hexagonal SrAl(10-10) slab in P6_3/mmc, no. 194, 11.6 Å thick film; DFT-LDA; theoretical energy band gap 0.00 eV
PtPd5Cu6 in Cmmm, (010) surface, 18.9 Å film; HSEsol; theoretical energy band gap 0.00 eV
Sc2NiAl4Si2, film, in (001) orientation,, roughly 9 angstroms thick, using the ordered phase's crystallographic axes; HSE06 hybrid DFT; theoretical energy band gap 0.00 eV
Ru6Pt in R-3m, (11-20) surface, 5.4 Å film; r²SCAN+SOC; theoretical energy band gap 0.00 eV
BaMgGa3 in I-4m2; HISS; theoretical energy band gap 0.00 eV
Sn2Ge3Se4Te in Cm; HSE06 hybrid DFT; theoretical energy band gap 0.46 eV
monoclinic BeCd2ZnTe4 in Cm, no. 8; HSE06 hybrid DFT; theoretical energy band gap 1.88 eV
hexagonal CmCl3 in P6_3/m, no. 176; HSE06 hybrid DFT; theoretical energy band gap 5.43 eV
Cd5HgS3Te2Se in Cm; GLLB-SC; theoretical energy band gap 0.95 eV
orthorhombic LiB6C in Amm2, no. 38; r2SCAN meta-GGA; theoretical energy band gap 1.52 eV
orthorhombic Mg3S2Se(100) slab in Immm, no. 71, 3.7 Å thick film; r2SCAN meta-GGA; theoretical energy band gap 2.63 eV
Y4Sb3Te in Cmmm; SG4; theoretical energy band gap 0.00 eV